First-principles data

| compound | space group | theory | formation energy [eV per atom] |
|---|---|---|---|
| Ta9Nb2 | C2/m, #12 | r2SCAN meta-GGA | 0.00 |
| SrAgCrF6 | P2_1/c, #14 | r2SCAN+U | -3.06 |
| YRh2Zn4 | P4_2/mnm, #136 | r2SCAN meta-GGA | -0.51 |
| Y2Ni4RhSi3 | P-4m2 | r2SCAN meta-GGA | -0.74 |
| AuAs2 | Pnnm, #58 | r2SCAN meta-GGA | 0.02 |
| SrAu3Si | P4/nmm, #129 | r2SCAN meta-GGA | -0.61 |
| KYbO2 | P63/mmc | r2SCAN meta-GGA | -2.77 |
| La2Pd2Ag3 | C2/m, #12 | r2SCAN meta-GGA | -0.51 |